Computed values

compound	symmetry	case	functional	remark	result
alpha-quartz SiO2	P3221	vacancy of Si next to interstitial H, net spin 0 μB at charge -1 and 1 μB at charge -2	HSE06	a lower electronic state was found; one charge is never the lowest (negative U); other motions may carry the capture; one vibration describes it poorly; from an extrapolated curve; such barriers missed their lab check, and real ones can be far lower	Marcus barrier for hole capture in charge state -2 0.02 eV
amorphous Al2O3 on amorphous InGaZn4O7	-	Sn on Zn's site with added H (charge +1; 6.2 Å into the amorphous InGaZn4O7 from the interface; nearest its centre are O at 1.4 Å, O at 1.6 Å and H at 1.7 Å) in a stack	PBEsol on HSE06 geometries	atoms' shifts narrowly missed their lab check; one small model of the interface; includes a wider rearrangement of the stack	defect-induced initial-state O 1s core-level shift for one atom 2.9 Å from the defect center 0.05 eV; defect-induced initial-state O 1s binding-energy shift for one atom 3.1 Å from the defect center (lower-valued of 2 site types at that distance) 0.13 eV; defect-induced initial-state O 1s binding-energy shift for one atom 3.1 Å from the defect center (higher-valued of 2 site types at that distance) 0.41 eV; defect-induced initial-state Zn 2p core-level shift for one atom 3.1 Å from the defect center 0.60 eV; defect-induced initial-state O 1s core-level shift for one atom 3.2 Å from the defect center 0.44 eV; defect-induced initial-state Zn 2p core-level shift for one atom 3.3 Å from the defect center 0.50 eV
cubic ZnS (F-43m) with a 1.56% In fraction on the Zn sublattice (4.0×10²⁰ cm⁻³)	-	periodic charge-neutral doping, pristine r2SCAN lattice constants, SOC not included	r²SCAN	not checked against measurements; its carriers are neither clearly free nor bound	calculated ε̄_s(maj) − EV of the in-gap In s level, majority spin 2.58 eV; calculated lower band edge of the majority-spin In s defect band within the gap, above EV 2.36 eV; calculated top of the spin-majority In s states within the gap relative to the valence band maximum 2.63 eV; occupation of the In s level in the gap, majority spin 96 %; In site projection of the spin-majority In s-derived gap state 43 %
polar orthorhombic HfO2 (space group Pca2_1) with 12.5% of the cations replaced by V and 6.25% of the anions replaced by N	-	fully relaxed, one Hf28V4O60N4 special quasirandom structure (SQS), single-domain, x_1 along the long axis and x_3 along P, with P referenced to fluorite	HSE06	not checked against measurements	elastic stiffness constant C44 82 GPa; elastic stiffness constant C55 35 GPa; elastic stiffness constant C66 88 GPa
amorphous oxide of Ga and Zn in the atomic ratio 1:2	-	O atom (neighbours Zn at 1.87 Å (which has 4 O), Ga at 1.91 Å (3 O), Zn at 2.00 Å (4 O), Zn at 2.14 Å (5 O); 2.58 Å from the defect) at an O vacancy holding one H (charge -1; as H on metal; the missing O was bonded to 1 Ga and 3 Zn; nearest metals Zn at 1.7 Å, Ga at 1.9 Å, Zn at 1.9 Å, Zn at 2.0 Å and Zn at 3.5 Å)	r²SCAN	not checked against measurements; a learned potential made the glass; it may ionize in a larger cell; metals trap two of the electrons, and in HSE06 such forms are almost never as stable as charge +1; without the cell's charged background, about 0.2 eV higher per unit of positive charge; with the core hole its sign may differ	initial-state contribution to the O 1s binding energy shift from the average over O atoms in the defect-free film -0.32 eV; O 1s binding energy shift in the initial-state approximation, relative to the same atom without the defect -0.36 eV
a-Zr2Al2O7	-	reaction Zr-O + H2 → Zr-H + H-O of one molecule with one Zr-O bond, site: 2.21 Å Zr–O bond (typical), attacked Zr CN 7 (O), leaving O with 2 Al and 1 Zr neighbours at 97° and 139° to the bond, molecule present, not yet reacted	r2SCAN+rVV10	a learned potential made the glass	leaving-group distance d(Zr–O_lg) at the attacked Zr 2.22 Å; Zr–H distance (attacked atom to the molecule's attacking atom) 3.18 Å; H–H separation between the attacking and transferring atoms of the molecule 0.75 Å; O(leaving)–H(transferred) distance 2.59 Å
pristine (10-10)-oriented slab of wurtzite-phase ZnO	-	C atom (in C2H3O2; bonded to 3 H and C) of reacted acetic acid (split into C2H3O2 (on Zn) and H (on O)), adsorbed at an areal density of 0.75/nm²	PBEsol ΔSCF on r2SCAN+rVV10 geometries	not checked against measurements; other products may be lower	C 1s core-level shift with respect to C bound to 3 H and another C in gaseous AcOH -1.21 eV
InGaZnO4	#10	V_Zn–N_O complex, cation-ordered structure, O site coordinated by 2 Ga + 2 Zn, average distance 1.99 Å, total magnetic moment 1 μB for q = +2 and 2 μB for q = +1, metastable configuration for q = +2	DD-r2SCAN	the same atoms are lower as another defect; the carrier changes its orbital on the way; such barriers missed their lab check, and real ones can be far lower	ΔEb for e⁻ capture (Marcus), initial charge state +2 0.05 eV; Marcus barrier for hole capture in charge state +1 0.00 eV